DFT results

| formula | system | method | remark | C_Q(¹⁷O) [MHz] |
|---|---|---|---|---|
| amorphous InGaZnO$_4$ (a-InGaZnO$_4$) | O atom (bonded to 1 Ga and 3 Zn; 3.22 Å from the defect) at an O vacancy holding two H (charge +2; as one H on metal and a hydroxyl; the missing O was bonded to 2 In, 1 Ga and 1 Zn; nearest metals In at 2.0 Å, Zn at 2.1 Å, Ga at 2.3 Å, In at 2.8 Å and Zn at 3.2 Å) | LAK on r2SCAN geometries | such values missed their lab check; a learned potential made the glass | 4.44 |